First-principles data

With r2SCAN+D3(BJ), we obtain for TaMo₃S₈ (space group Imm2, no. 44) (-2.25% equibiaxial strain in (010), other strain components zero) a density of states within about 0.4 eV of the Fermi energy of 0.259 states/eV per atom, a strain-induced change in total energy of 17.70 meV/atom and a mean biaxial stress (tension positive) of -6.981 GPa.
With PBEsol, we obtain for KBa₂Ta₃O₉ (space group P-3m1, no. 164) a density of states within about 0.4 eV of the Fermi energy of 0.188 states/eV per atom.
With SCAN, we obtain for Ni₄Sb₃S₅ (space group R3, no. 146) (using the Ni₄As₃S₅ cell parameters) a density of states within about 0.4 eV of the Fermi energy of 0.472 states/eV per atom.
Calculations on MnAs (space group Pnma, no. 62) with revPBE (remark: doubtful) yield a density of states within about 0.4 eV of the Fermi energy of 0.556 states/eV per atom, an electron spin polarization in an energy window around EF of -5.88 % and a highest spin magnetic moment among all atomic sites of 3.413 Bohr magnetons. Experiment gives MnAs (NiAs type, P63/mmc) an ordered moment of 2.7 μB (powder, for Mn, 293 K, magnetic form factor extrapolated to zero scattering vector, neutron diffraction).